Computed values

We ran r2SCAN on SnGe5Si4 in #82 (temperature: 300) and found that its lattice thermal conductivity along c at 300 K by the Boltzmann equation in r2SCAN is 38.89 W/(m K).

We ran r2SCAN on HfSnO4 in #113 and found that its net moment is 0.00 μB/atom.

When Nb19Ge5 in #47 (spin-orbit: if heavy) is calculated with anisotropic Eliashberg theory in r2SCAN, the superconducting temperature by anisotropic Eliashberg theory in r2SCAN, with any correction for spin-orbit coupling is 22.0 K.

When CsKAs in #194 is calculated with DD-RSH-CAM with spin-orbit coupling, the computed band gap is 0.89 eV.

We ran r2SCAN on the LiCuFeSnS4 (210) surface in #7 (remark: may be polar) and found that its surface energy is 0.45 J/m2.

When Y2Mo2O7 in #88 is calculated with r2SCAN+U, the density is 5.86 g/cm³ and the energy above competing phases is -24 meV/atom.

When Mg2VIr3 in #123 is calculated with r2SCAN, the shear modulus is 90 GPa and the Young's modulus is 232 GPa.

We ran r2SCAN+U on the (1-11) surface of Na5Mn2GaF12 in P-1 and found that its surface energy is 0.54 J/m2.

We ran r2SCAN+rVV10 on the RuIr4Te6Se4 (401) surface in #12 and found that its work function is 5.15 eV.

When the LiAg3 (112) surface in #139 is calculated with r2SCAN, the surface energy is 0.84 J/m2.

We ran r2SCAN's bands fitted to HSE06's (with spin-orbit coupling) on CuGaSeS in I212121 and found that its band gap of the bands used, in HSE06 with spin-orbit coupling is 1.72 eV.

We ran r2SCAN+U, without spin-orbit coupling, over all directions on Sr2CoSbO6 in #2 and found that its mean electron mass is 12.22 m_e.